Computed values

Q: What does r2SCAN give for Ta migration by the vacancy mechanism in AuAl2 (Fm-3m) (on Al's site, paired with a vacancy of Al) (remark: not checked against measurements)?
A: The solute–vacancy binding energy (positive = attractive) is 0.33 eV.

Q: What does r2SCAN give for Fe migration by the vacancy mechanism in Pd2Si (P-62m) (on Pd's site, paired with a vacancy of Pd) (remark: not checked against measurements)?
A: The solute–vacancy binding energy (positive = attractive) is 0.03 eV.

Task: estimate the r2SCAN result for palladium diffusing by the vacancy mechanism in Al3 Ni2 (P-3m1) (on the Ni sublattice, in a pair with one Ni vacancy) (remark: not checked against measurements).
Answer: solute–vacancy binding energy (positive = attractive) 0.04 eV

Q: What does RPBE on r2SCAN geometries give for copper diffusing by the vacancy mechanism in Al1 Ir1 (Pm-3m) (on the Al sublattice, in a pair with one Al vacancy) (remark: not checked against measurements; may not be converged with the cell's size)?
A: The solute–vacancy binding energy (positive = attractive) is -0.24 eV.

Q: What does r2SCAN give for scandium diffusing by the vacancy mechanism in Ti3SiC2 (titanium silicocarbide) (P63/mmc) (on the Si sublattice, in a pair with one Si vacancy) (remark: not checked against measurements)?
A: The solute–vacancy binding energy (positive = attractive) is -0.08 eV.

Task: estimate the RPBE on r2SCAN geometries result for Cd migration by the vacancy mechanism in TiN (Fm-3m) (on Ti's site, paired with a vacancy of Ti) (remark: not checked against measurements).
Answer: solute–vacancy binding energy (positive = attractive) 0.04 eV

Q: What does r2SCAN give for lithium diffusing by the vacancy mechanism in PtAl2 (platinum dialuminide) (Fm-3m) (on the Al sublattice, in a pair with one Al vacancy) (remark: not checked against measurements)?
A: The solute–vacancy binding energy (positive = attractive) is 0.00 eV.

Task: estimate the optB86b-vdW on r2SCAN geometries result for yttrium diffusing by the vacancy mechanism in MoN (molybdenum mononitride) (Pnma) (Mo-site substitution plus Mo vacancy, b < c < a cell convention) (remark: not checked against measurements; the perfect host can distort, which makes this less sure; a structure wasn't relaxed in its final electronic state).
Answer: solute–vacancy binding energy (positive = attractive) 0.74 eV

Task: estimate the r2SCAN result for titanium diffusing by the vacancy mechanism in NiSi2 (nickel disilicide) (Fm-3m) (on the Ni sublattice, in a pair with one Ni vacancy) (remark: not checked against measurements).
Answer: solute–vacancy binding energy (positive = attractive) 0.58 eV

Q: What does RPBE on r2SCAN geometries give for Sc migration by the vacancy mechanism in Nb2N (P-31m) (on Nb's site, paired with a vacancy of Nb) (remark: not checked against measurements)?
A: The solute–vacancy binding energy (positive = attractive) is -0.03 eV.

Task: estimate the PBEsol on r2SCAN geometries result for lithium diffusing by the vacancy mechanism in ZrSi2 (zirconium disilicide) (Cmcm) (on Si's site, paired with a Si vacancy, axes c < a < b) (remark: not checked against measurements).
Answer: solute–vacancy binding energy (positive = attractive) -0.22 eV

Q: What does r2SCAN give for Ga migration by the vacancy mechanism in RuSi (Pm-3m) (on Si's site, paired with a vacancy of Si) (remark: not checked against measurements; may not be converged with the cell's size)?
A: The solute–vacancy binding energy (positive = attractive) is -0.17 eV.

Task: estimate the r2SCAN result for Ge migration by the vacancy mechanism in HfC (Fm-3m) (on C's site, paired with a vacancy of C) (remark: not checked against measurements).
Answer: solute–vacancy binding energy (positive = attractive) 0.13 eV

Q: What does RPBE on r2SCAN geometries give for yttrium diffusing by the vacancy mechanism in Re (rhenium) (P63/mmc) (on the Re sublattice, in a pair with one Re vacancy) (remark: not checked against measurements; may not be converged with the cell's size)?
A: The solute–vacancy binding energy (positive = attractive) is 1.24 eV.

Q: What does RPBE on r2SCAN geometries give for Fe migration by the vacancy mechanism in NbAl3 (I4/mmm) (on Al's site, paired with a vacancy of Al) (remark: not checked against measurements)?
A: The solute–vacancy binding energy (positive = attractive) is -0.02 eV.

Task: estimate the optB86b-vdW on r2SCAN geometries result for cadmium diffusing by the vacancy mechanism in IrSi (iridium monosilicide) (Pnma) (Si sublattice, paired with V_Si, lattice parameters b < a < c) (remark: not checked against measurements).
Answer: solute–vacancy binding energy (positive = attractive) 0.44 eV

Q: What does RPBE on r2SCAN geometries give for K migration by the vacancy mechanism in Mo3Al (Pm-3n) (on Mo's site, paired with a vacancy of Mo) (remark: not checked against measurements)?
A: The solute–vacancy binding energy (positive = attractive) is 2.63 eV.

Task: estimate the PBEsol on r2SCAN geometries result for tungsten diffusing by the vacancy mechanism in Al1 Os1 (Pm-3m) (from substitutional W on the Os sublattice plus an Os vacancy, the most stable pair having W on an Al site) (remark: not checked against measurements; may not be converged with the cell's size; the host rearranges differently round the pair and the lone vacancy).
Answer: solute–vacancy binding energy (positive = attractive) 0.84 eV

Task: estimate the r2SCAN result for antimony diffusing by the vacancy mechanism in ZrN (zirconium mononitride) (Fm-3m) (on the Zr sublattice, in a pair with one Zr vacancy) (remark: not checked against measurements).
Answer: solute–vacancy binding energy (positive = attractive) 0.31 eV

Task: estimate the PBEsol on r2SCAN geometries result for gold diffusing by the vacancy mechanism in ZrC (zirconium monocarbide) (Fm-3m) (on the C sublattice, in a pair with one C vacancy) (remark: not checked against measurements).
Answer: solute–vacancy binding energy (positive = attractive) 0.16 eV

Task: estimate the PBEsol on r2SCAN geometries result for calcium diffusing by the vacancy mechanism in CoSi2 (cobalt disilicide) (Fm-3m) (on the Si sublattice, in a pair with one Si vacancy) (remark: not checked against measurements; the host rearranges differently round the pair and the lone vacancy).
Answer: solute–vacancy binding energy (positive = attractive) 3.25 eV

Q: What does PBEsol on r2SCAN geometries give for tin diffusing by the vacancy mechanism in HfN (hafnium mononitride) (Fm-3m) (on the Hf sublattice, in a pair with one Hf vacancy) (remark: not checked against measurements)?
A: The solute–vacancy binding energy (positive = attractive) is 0.21 eV.

Q: What does optB86b-vdW on r2SCAN geometries give for Re migration by the vacancy mechanism in NbSi2 (P6222) (on Nb's site, paired with a vacancy of Nb) (remark: not checked against measurements)?
A: The solute–vacancy binding energy (positive = attractive) is 0.34 eV.

Q: What does optB86b-vdW on r2SCAN geometries give for palladium diffusing by the vacancy mechanism in Al1 N1 Ti2 (P63/mmc) (on the Al sublattice, in a pair with one Al vacancy) (remark: not checked against measurements)?
A: The solute–vacancy binding energy (positive = attractive) is -0.05 eV.

Task: estimate the RPBE on r2SCAN geometries result for lanthanum diffusing by the vacancy mechanism in TiB2 (titanium diboride) (P6/mmm) (on the Ti sublattice, in a pair with one Ti vacancy) (remark: not checked against measurements; may not be converged with the cell's size).
Answer: solute–vacancy binding energy (positive = attractive) 0.31 eV

Q: What does r2SCAN give for tantalum diffusing by the vacancy mechanism in WC (tungsten carbide) (P-6m2) (on the W sublattice, in a pair with one W vacancy) (remark: not checked against measurements)?
A: The solute–vacancy binding energy (positive = attractive) is 0.30 eV.

Q: What does optB86b-vdW on r2SCAN geometries give for tin diffusing by the vacancy mechanism in NbC (niobium monocarbide) (Fm-3m) (on the Nb sublattice, in a pair with one Nb vacancy) (remark: not checked against measurements)?
A: The solute–vacancy binding energy (positive = attractive) is 0.01 eV.

Q: What does r2SCAN give for potassium diffusing by the vacancy mechanism in MoSi2 (molybdenum disilicide) (I4/mmm) (on the Si sublattice, in a pair with one Si vacancy) (remark: not checked against measurements; may not be converged with the cell's size)?
A: The solute–vacancy binding energy (positive = attractive) is 1.21 eV.

Task: estimate the optB86b-vdW on r2SCAN geometries result for manganese diffusing by the vacancy mechanism in Al1 Sc1 (Pm-3m) (on the Sc sublattice, in a pair with one Sc vacancy) (remark: not checked against measurements).
Answer: solute–vacancy binding energy (positive = attractive) 0.15 eV

Q: What does r2SCAN give for sodium diffusing by the vacancy mechanism in RhAl (rhodium aluminide) (Pm-3m) (on the Rh sublattice, in a pair with one Rh vacancy) (remark: not checked against measurements)?
A: The solute–vacancy binding energy (positive = attractive) is 0.14 eV.

Task: estimate the RPBE on r2SCAN geometries result for palladium diffusing by the vacancy mechanism in NbB2 (niobium diboride) (P6/mmm) (on the Nb sublattice, in a pair with one Nb vacancy) (remark: not checked against measurements).
Answer: solute–vacancy binding energy (positive = attractive) 0.13 eV

Task: estimate the PBEsol on r2SCAN geometries result for rhenium diffusing by the vacancy mechanism in IrO2 (iridium dioxide) (P42/mnm) (on the Ir sublattice, in a pair with one Ir vacancy) (remark: not checked against measurements).
Answer: solute–vacancy binding energy (positive = attractive) 1.61 eV